{"compound": "CrSi2", "space_group": "Fddd", "system": "shear strain of +2.25% between the [010] and [100] directions", "method": "mBJ", "median optical excitation energy [eV]": 2.472}
{"compound": "LaAlSe2", "space_group": "Cm", "system": "pressure: 3 GPa", "method": "r2SCAN0", "median optical excitation energy [eV]": 5.221}